First-principles data

| Crystal | Symmetry | System | Functional | Remark | Result | experimental value |
|---|---|---|---|---|---|---|
| IrLaNi2 | R3m, No. 160 | Ag_{Ir} center, on 1 of 8 sublattice sites | GGA-PBEsol | - | substitutional energy 0.93 eV | - |
| Ga4NP3 | P3m1, No. 156 | P_{Ga} (q = 0) center (site 2 of 4), supercell of 32 atoms | HSE06 hybrid DFT | - | calculated maximum gap around the Fermi energy 0.207 eV; calculated ε(lowest unoccupied) − ε(highest occupied) 0.000 eV | - |
| (110)-oriented AgCu5Zn4 surface | P4/mmm, No. 123 | 8.3 Å thin film | r2SCAN meta-GGA | - | calculated bandgap 0.00 eV | - |
| GeSi3TaW | P4mm, No. 99 | W_{Ta} (q = 0) center, supercell size: 24 atoms, reference: pure elements | HSE06 hybrid DFT | doubtful: it includes the strain energy of another functional's geometry | ΔEf 0.44 eV | - |
| (010)-oriented Hg3SeTe2 surface | Imm2, No. 44 | 13.6 Å thin film | vdW-DF2 | doubtful: it includes the strain energy of another functional's geometry | E_surf 0.13 J m⁻² | - |
| Ti6PdSb | Pm-3 | - | PET-OMat-S (machine-learned potential) | - | bulk modulus 124 GPa | - |
| Br6HgInTl | P312, No. 149 | - | r2SCAN meta-GGA | - | conduction-band effective mass 0.61 m_0 | - |
| Bi2Pd6Sn | Cm, No. 8 | As_{Sn} center, on 1 of 4 sublattice sites | PET-OMat-S (machine-learned potential) | - | substitutional energy 1.14 eV | - |
| BaBiBO4 | C2/m | - | MACE-MPA-0 (machine-learned potential) | - | V/N 16.2 Å³ per atom | - |
| AgCu4In | F-43m, No. 216 | V_{In} (q = 0) center, supercell of 24 atoms | GGA-PBEsol | - | density of electronic states g(E) within roughly 0.4 eV on either side of the Fermi level 0.344 states/eV per atom | - |
| Ca6Zn5Sn | Immm | - | SG4 | - | E_form -0.28 eV/atom | - |
| I2Pb | - | 2D sheet | GGA-PBEsol | - | ionization potential (IP) 6.34 eV | - |
| I3Y | R-3, No. 148 | - | r2SCAN+rVV10 | doubtful: it includes the strain energy of another functional's geometry | E_form -1.92 eV/atom | formation enthalpy -1.552 eV/atom (298 K) |
| triclinic CaGe2O5 | - | Cu_{Ge} center (site 3 of 3), on 1 of 8 sublattice sites | r2SCAN+D3(BJ) | doubtful: it includes the strain energy of another functional's geometry | substitutional energy 6.07 eV | - |
| Cd3ZnS3Te | Cm | - | GGA-PBEsol | - | elastic-constant Debye temperature TD 214.1 K | - |
| (0001)-oriented C40 NbSi2 surface | - | 13.1 Å thin film | r2SCAN+rVV10 | - | density of electronic states g(E) within roughly 0.2 eV on either side of the Fermi level 0.608 states/eV per atom | - |
| (10-10)-oriented Cs2I6Th surface | P-3m1, No. 164 | 21.7 Å thin film | r2SCAN meta-GGA | - | E_surf 0.07 J m⁻² | - |
| CrNi7 | Fm-3m, No. 225 | V_{Cr} (q = 0) center, nickel-rich, 32 atoms/cell | BEEF-vdW | doubtful: it includes the strain energy of another functional's geometry | ΔEf 0.90 eV | - |
| Cd2STe | Pm | - | r2SCAN meta-GGA | - | lattice parameter a 7.610 angstrom; b 4.404 angstrom; c lattice constant 10.79 angstrom | - |
| Co4Ir3 | R3m, No. 160 | - | r2SCAN meta-GGA | - | magnetic moment per atom 1.21 μ_B/atom | - |
| Fe3Ni4Ga | I4/mmm | neutral Ga vacancy, 32-atom cell, from the pure elements | GGA-PBEsol | - | ΔEf 2.36 eV | - |
| InGaSe2 | P3m1 | - | HSE03 | - | calculated maximum gap around the Fermi energy 1.104 eV; calculated ε(lowest unoccupied) − ε(highest occupied) 1.104 eV | - |
| CuPdSn | I4/mmm, No. 139 | - | GGA-PBEsol | - | density of electronic states g(E) within roughly 0.4 eV on either side of the Fermi level 0.349 states/eV per atom | - |
| Pt2S3Se | - | sheet | HSE06 hybrid DFT | - | EA 4.35 eV | - |